According to r2SCAN+rVV10, rhombohedral FrRb$_{2}$Ag$_{3}$As$_{2}$ (francium rubidium silver arsenide) [R$\bar{3}$m] has an E$_{form}$ of -0.43 eV atom⁻¹.
At the r2SCAN+rVV10 level, Sb4Se3 [R-3m] shows an E$_{form}$ of -0.19 eV atom⁻¹.